{"formula": "In dopant occupying Si site 2 in plane 1 of an amorphous Co₀.₅₀Si₀.₅₀ contact to Si (3 Co and 4 Si nearest neighbors, sample 1)", "xc": "r2SCAN (VASP, unrelaxed)", "segregation energy relative to the bulk [eV]": -0.36, "change in n-type Schottky barrier height [eV]": -0.01}
{"formula": "a-Ti₀.₅₀(Si,Ge)0.50/Si₀.₅Ge₀.₅ contact sample #2 with Si-site Ga (plane 2, site #2, neighbors 1 × Ti, 2 × Ge, 2 × Si)", "xc": "HSE06 (VASP, unrelaxed)", "segregation energy relative to the bulk [eV]": -0.99, "change in n-type Schottky barrier height [eV]": 0.323}
{"formula": "P_Si at the a-Ti₀.₅₀(Si,Ge)0.50/Si₀.₅Ge₀.₅ contact (sample 12, plane 2, site 2, neighbours: 2 Ge, 2 Si)", "xc": "r2SCAN (our DFT code, on VASP's structure, k points: 4)", "segregation energy relative to the bulk [eV]": -0.57, "change in n-type Schottky barrier height [eV]": -0.621}
{"formula": "Se for Si in plane 2 (site 1, with 4 Si as neighbours) at a contact of amorphous Pt0.50Si0.50 on Si, sample 1", "xc": "HSE06 with spin–orbit coupling", "segregation energy relative to the bulk [eV]": -1.67, "change in n-type Schottky barrier height [eV]": -0.908}